Calculated properties

Q: What does r²SCAN ΔSCF on r²SCAN+rVV10 geometries give for a C atom (in C5H5Mn; bonded to H, 2 C and Mn; one of 5 alike) of the adsorbed product of the step O-H* + MnCp2 → O-Mn(C5H5)* + CpH on α-cristobalite SiO₂(101) surface with 4.9 single silanol groups per nm² (surface concentration Γ = 0.61 nm⁻²) (remark: not checked against measurements; the product may have lower forms)?
A: The C 1s XPS peak shift in binding energy, referenced to C with 4 bonded H neighbours in CH₄ vapour is -1.13 eV, the C 1s initial-state shift vs. C bound to 4 H in CH₄(g) is 0.89 eV and the final-state contribution to the C 1s core-level shift relative to C bonded to 4 H in gas-phase CH₄ is -2.02 eV.